Computed values

## Co4SnSe8 (space group F-43m)
r2SCAN meta-GGA results
m*_DOS (electrons): 0.62 m_0
effective density of states in the conduction band at 300 K: 1.2e+19 per cm³
energy distance from the lowest conduction band to the next: 0.42 eV
m_h: 5.6 m_0
hole density-of-states effective mass: 23 m_0
N_v at 300 K: 2.8e+21 per cm³